Calculated properties

Within LDA on r2SCAN+rVV10 geometries, a vacuum-separated HfO2 (001) slab containing 6 cation planes and constructed from the non-centrosymmetric orthorhombic structure (space group Pca2_1) (polar axis c, with 2 × (OH⁻ added on the positive face and H⁺ added on the negative face) per 26 Å² cell, faces named by its polarization as cut) (remark: not checked against measurements; the film left that phase as it relaxed, and what it became depends on the search; sensitive to the arrangement of H) is found to have a vacuum level at the polarization's positive face minus that at its negative face of 0.00 eV. Within r2SCAN+rVV10, a vacuum-separated Hf0.5Zr0.5O2 (001) slab containing 6 cation planes and constructed from the non-centrosymmetric orthorhombic structure (space group Pca2_1) (spontaneous polarization along c, Hf/Zr/Hf/Zr plane sequence, 1 H2O/26 Å² adsorbed on each face, 1 H⁺/26 Å² shifted from the + face to the − face) (remark: not checked against measurements; sensitive to the arrangement of H) is found to have a vacuum level at the polarization's positive face minus that at its negative face of 1.08 eV. a vacuum-separated ZrO2 (001) slab containing 4 cation planes and constructed from the non-centrosymmetric orthorhombic structure (space group Pca2_1) (polar c axis, OH⁻ groups added to the positive face and H⁺ ions to the negative face, 1 of each per 27 Å² surface cell) was studied in HSE06 on r2SCAN+rVV10 geometries (remark: not checked against measurements; sensitive to the arrangement of H), where its vacuum level at the polarization's positive face minus that at its negative face equals -0.06 eV.